r²SCAN+rVV10 run on M-phase (P21/c) Hf0.5Zr0.5O2 (111) film with 5 layers of metal ions and vacuum on both sides, Hf and Zr on alternating planes, each surface covered with 1 HF per 49 Å² cell (remark: not checked against measurements) finished: mean bond length of surface oxygen with 4 cation neighbours = 2.20 angstrom, average Bader charge of surface O_4c = -1.34 e, mean surface M–(μ_2-OH) distance = 2.14 angstrom, average q_Bader of surface OH bound to 2 cations = -0.66 e
r²SCAN+rVV10 run on a free-standing (001) film of 6 cation layers cut from polar orthorhombic (Pca21) HfO2, polar axis c, with 1 × (F⁻ added on the positive face and H⁺ added on the negative face) per 26 Å² cell (remark: not checked against measurements) finished: average M–O_4c bond length on the positive polar face = 2.18 angstrom, average Bader charge of 4-fold coordinated O on the positive polar surface = -1.34 e
r²SCAN+rVV10 run on free-standing (111) slab of polar orthorhombic (Pca21) ZrO2 with 5 cation layers, P ∥ c, 1 HF(ads) per face, 46 Å² cell (remark: not checked against measurements; it may have no barrier to the lower form; only metastable) finished: ⟨dM–O⟩ for μ_4-O at the negative polar surface = 2.20 angstrom, average Bader charge of 4-fold cation-coordinated oxygen at the negatively polarized surface = -1.34 e, mean metal–OH distance for OH bonded to 2 metal atoms at the negative polar face = 2.17 angstrom, average Bader charge of OH coordinated to 2 cations on the negatively polarized surface = -0.67 e